DFT results

Formula  Space group  Theory  Result
YZrAu4  P4/mmm  DFT (r2SCAN)  elastic constant (C11) 163 GPa; elastic constant (C12) 123 GPa; elastic constant (C13) 98.6 GPa; elastic constant (C33) 244 GPa; elastic constant (C44) 50.0 GPa; elastic constant (C66) 85.3 GPa
Dy1 Ni4 P2  No. 136  DFT (r2SCAN)  elastic constant (C11) 265 GPa; elastic constant (C12) 132 GPa; elastic constant (C13) 144 GPa; elastic constant (C33) 292 GPa; elastic constant (C44) 102 GPa; elastic constant (C66) 95.8 GPa
La6 Pd1 Se5  No. 12  r2SCAN+rVV10  elastic constant (C44) 42.1 GPa; elastic constant (C55) 45.7 GPa; elastic constant (C66) 33.4 GPa; elastic constant (C15) -15.8 GPa; elastic constant (C25) 16.7 GPa; elastic constant (C35) 0.9 GPa
Ag3 Al4 La2 Zn1  No. 115  DFT (r2SCAN)  elastic constant (C11) 144 GPa; elastic constant (C12) 34.9 GPa; elastic constant (C13) 66.5 GPa; elastic constant (C33) 111 GPa; elastic constant (C44) 47.3 GPa; elastic constant (C66) 32.9 GPa
Ba5 P9  No. 43  r2SCAN+rVV10  elastic constant (C44) 20.6 GPa; elastic constant (C55) 16.1 GPa; elastic constant (C66) 19.4 GPa
parsonsite (Pb2UO2(PO4)2)  -  DFT (r2SCAN)  elastic constant (C24) 5.1 GPa; elastic constant (C25) -4.5 GPa; elastic constant (C26) 9.1 GPa; elastic constant (C34) -4.9 GPa; elastic constant (C35) -4.8 GPa; elastic constant (C36) -2.4 GPa
SrMg11Ni  C2/m  DFT (r2SCAN)  elastic constant (C44) 36.3 GPa; elastic constant (C55) 19.1 GPa; elastic constant (C66) 11.0 GPa; elastic constant (C15) 5.0 GPa; elastic constant (C25) -6.9 GPa; elastic constant (C35) -0.6 GPa
F4 Pd1  No. 43  DFT (r2SCAN)  elastic constant (C11) 74.5 GPa; elastic constant (C12) 51.2 GPa; elastic constant (C13) 22.3 GPa; elastic constant (C22) 95.8 GPa; elastic constant (C23) 32.4 GPa; elastic constant (C33) 36.0 GPa
C4H7ON  No. 2  r2SCAN+rVV10  elastic constant (C45) 0.2 GPa; elastic constant (C46) -4.3 GPa; elastic constant (C56) -0.4 GPa
Fe3 Hf4 Ir1  No. 47  DFT (r2SCAN)  elastic constant (C11) 284 GPa; elastic constant (C12) 123 GPa; elastic constant (C13) 115 GPa; elastic constant (C22) 268 GPa; elastic constant (C23) 127 GPa; elastic constant (C33) 264 GPa
Co1 F4 Zn1  No. 14  r2SCAN+U  elastic constant (C11) 155 GPa; elastic constant (C12) 103 GPa; elastic constant (C13) 93.7 GPa; elastic constant (C22) 129 GPa; elastic constant (C23) 99.4 GPa; elastic constant (C33) 185 GPa
Zn3 Zr1  No. 194  DFT (r2SCAN)  elastic constant (C11) 152 GPa; elastic constant (C12) 102 GPa; elastic constant (C13) 75.6 GPa; elastic constant (C33) 200 GPa; elastic constant (C44) 56.1 GPa
C3 Co2 Tb4  No. 10  DFT (r2SCAN)  elastic constant (C11) 170 GPa; elastic constant (C12) 48.4 GPa; elastic constant (C13) 63.8 GPa; elastic constant (C22) 257 GPa; elastic constant (C23) 42.7 GPa; elastic constant (C33) 145 GPa
Ga1 In1 Mg1 Se4  No. 82  r2SCAN+rVV10  elastic constant (C11) 52.1 GPa; elastic constant (C12) 30.4 GPa; elastic constant (C13) 29.6 GPa; elastic constant (C33) 53.1 GPa; elastic constant (C44) 27.9 GPa; elastic constant (C66) 29.2 GPa
KInS2  C2/c  r2SCAN+rVV10  elastic constant (C11) 46.8 GPa; elastic constant (C12) 26.1 GPa; elastic constant (C13) 19.4 GPa; elastic constant (C22) 46.5 GPa; elastic constant (C23) 19.1 GPa; elastic constant (C33) 50.5 GPa
Ga2 O1 Y4  No. 11  DFT (r2SCAN)  elastic constant (C44) 43.7 GPa; elastic constant (C55) 41.4 GPa; elastic constant (C66) 24.5 GPa; elastic constant (C15) -28.8 GPa; elastic constant (C25) -0.8 GPa; elastic constant (C35) 23.3 GPa
In5 Ti2  No. 127  DFT (r2SCAN)  elastic constant (C11) 141 GPa; elastic constant (C12) 51.0 GPa; elastic constant (C13) 41.5 GPa; elastic constant (C33) 170 GPa; elastic constant (C44) 49.2 GPa; elastic constant (C66) 45.8 GPa
Ag1 Cu5 Pd2  No. 139  DFT (r2SCAN)  elastic constant (C11) 237 GPa; elastic constant (C12) 97.3 GPa; elastic constant (C13) 145 GPa; elastic constant (C33) 178 GPa; elastic constant (C44) 78.7 GPa; elastic constant (C66) 38.9 GPa
Ir2 O12 S3  No. 148  DFT (r2SCAN)  elastic constant (C15) 8.9 GPa
Mg2Au  Pnma  DFT (r2SCAN)  elastic constant (C11) 59.1 GPa; elastic constant (C12) 60.3 GPa; elastic constant (C13) 42.7 GPa; elastic constant (C22) 112 GPa; elastic constant (C23) 65.3 GPa; elastic constant (C33) 117 GPa
Pd1 Sc1 Zr1  No. 99  DFT (r2SCAN)  elastic constant (C11) 164 GPa; elastic constant (C12) 63.2 GPa; elastic constant (C13) 88.8 GPa; elastic constant (C33) 114 GPa; elastic constant (C44) 52.0 GPa; elastic constant (C66) 35.9 GPa
K2NiF4-type Ca2SiO4  No. 139  DFT (r2SCAN)  elastic constant (C11) 291 GPa; elastic constant (C12) 98.2 GPa; elastic constant (C13) 114 GPa; elastic constant (C33) 318 GPa; elastic constant (C44) 111 GPa; elastic constant (C66) 154 GPa
Co2 Ge3 Sc3  No. 63  DFT (r2SCAN)  elastic constant (C44) 75.3 GPa; elastic constant (C55) 67.8 GPa; elastic constant (C66) 78.5 GPa
padmaite (BiPdSe)  -  DFT (r2SCAN)  elastic constant (C11) 136 GPa; elastic constant (C12) 61.8 GPa; elastic constant (C44) 27.0 GPa
B1 Co6 Si2  No. 189  DFT (r2SCAN)  elastic constant (C11) 350 GPa; elastic constant (C12) 213 GPa; elastic constant (C13) 161 GPa; elastic constant (C33) 313 GPa; elastic constant (C44) 153 GPa
Fe3 Na7 O8  No. 2  r2SCAN+U  elastic constant (C45) -1.4 GPa; elastic constant (C46) -0.1 GPa; elastic constant (C56) 0.8 GPa
C8H10Cu2F4N4O2  No. 14  r2SCAN+rVV10  elastic constant (C46) -3.3 GPa
Sc1 Se2  No. 2  r2SCAN+rVV10  elastic constant (C44) 26.1 GPa; elastic constant (C55) 28.7 GPa; elastic constant (C66) 14.6 GPa; elastic constant (C14) 4.2 GPa; elastic constant (C15) 6.8 GPa; elastic constant (C16) -1.2 GPa
Ag1 La2 Pt1 Zn1  No. 11  DFT (r2SCAN)  elastic constant (C44) 21.1 GPa; elastic constant (C55) 18.9 GPa; elastic constant (C66) 10.3 GPa; elastic constant (C15) -4.0 GPa; elastic constant (C25) 2.2 GPa; elastic constant (C35) 13.3 GPa
Al1 Bi1 S2  No. 13  DFT (r2SCAN)  elastic constant (C46) -4.8 GPa
Ag1 Pt1 Te4  No. 10  r2SCAN+rVV10  elastic constant (C44) 28.5 GPa; elastic constant (C55) 26.7 GPa; elastic constant (C66) 40.0 GPa; elastic constant (C15) -1.2 GPa; elastic constant (C25) 16.7 GPa; elastic constant (C35) -12.1 GPa
La2SiP4  P21/m  DFT (r2SCAN)  elastic constant (C44) 36.2 GPa; elastic constant (C55) 42.9 GPa; elastic constant (C66) 24.0 GPa; elastic constant (C15) -17.2 GPa; elastic constant (C25) 2.2 GPa; elastic constant (C35) -3.6 GPa